Simulation summary

When the reaction CH3C(CH2)N* + O* → CH3C(CH)N* + OH* on Mo(321) is calculated with rev-vdW-DF2 (remark: this method missed its lab check), the activation energy E$_{a}$ (reference: reactants adsorbed separately) is 1.18 eV. When the reaction CCHCHCHCHC* + O* → CCHCHCCHC* + OH* on the Ru(0001) surface is calculated with RPBE//rev-vdW-DF2, the activation energy E$_{a}$ (reference: reactants adsorbed separately) is 1.45 eV. We ran RPBE//rev-vdW-DF2 on the reaction CH$_{2}$CHCH$_{2}$* + O* → CH$_{2}$CHCH* + OH* on the Ir(211) surface and found that its activation energy E$_{a}$ (reference: reactants adsorbed separately) is 1.75 eV. We ran r2SCAN+rVV10//rev-vdW-DF2 on the surface reaction HF* + O* → OH* + F* on the Rh(111) surface (remark: the same calculation in rev-vdW-DF2 missed its lab check; a lower minimum lies just before the saddle; the slab's lower magnetic state isn't used; the top lies below the separated reactants or products) and found that its activation energy E$_{a}$ (reference: reactants adsorbed separately) is -0.06 eV.